compound & space group & system & observed & theory & remark & result \\
\hline
LaNiAl2 & Cmmm & - & - & DFT-PBEsol & - & incompressibility 87 GPa \\
cubic barium zirconate & - & +1.2% [111] uniaxial strain & unstrained BaZrO3 (cubic perovskite, Pm-3m): smallest direct gap 5.3 eV (Γ-Γ) & HSE06@PBE & - & calculated minimum direct energy gap 5.225 eV \\
indium antimonide (InSb) & - & - & microindentation hardness 225 kgf/mm², or 2.21 GPa, longitudinal speed of sound 3.7 km/s, transverse speed of sound 1.91 km/s (293 K), Debye temperature 204 K (zincblende, 250 K, calorimetric, specific heat) & PW91 & - & Vickers hardness predicted by an empirical model 3.013 GPa; longitudinal wave speed c$_L$ in a polycrystal 3.445 km/s; polycrystalline transverse sound velocity 1.911 km/s; elastic Debye temperature θ$_D$ 192.0 K \\
LaRu4P12 & Im-3 & - & - & DFT-PBEsol & - & mean atomic volume 15.3 Å³ per atom \\
In$_2$Ga$_2$AlN$_5$ & No. 20 & -0.5% [010] uniaxial strain & - & AM05 & - & calculated minimum direct energy gap 0.782 eV \\
tantalum arsenide (TaAs) & No. 194 & - & - & SevenNet-l3i5 (machine-learned potential) & - & incompressibility 173 GPa \\
ScSbSeTe$_2$ & No. 11 & -4.5% (001) biaxial strain, out-of-plane dimension fixed & - & PET-OMAD-S+D3(BJ) (machine-learned potential) & - & E$_{strained}$ − E$_{unstrained}$ 37.75 meV per atom; direction-averaged in-plane stress σ$_{ip}$ (positive for tension) -5.508 GPa \\
Y$_2$TaNbO$_8$ & No. 5 & +1.2% [100] uniaxial strain & - & DFT-PBEsol & - & distance from Nb to its farthest first-shell neighbor 1.930 Å; mean transverse normal strain -0.392 % \\
Au3Ag2 & P4/mmm & - & - & DFT-PBE & - & mean atomic volume 18.2 Å³ per atom \\
ordered ZnS$_{0.5}$Se$_{0.5}$ & No. 115 & - & - & DFT (LDA) & doubtful: it includes the strain energy of another functional's geometry & relative total energy (P3m1 phase taken as zero) -6.44 meV per atom \\
4H-zinc sulfide & No. 186 & initial space group P63mc & - & DFT-PBEsol & - & relative total energy (R3m phase taken as zero) 0.47 meV per atom \\
RhCuAl$_4$ & No. 123 & - & - & PET-OMat-S (machine-learned potential) & - & wavenumber of the lowest-lying optical phonon at the Brillouin zone centre (negative if imaginary) 91.82 cm⁻¹ \\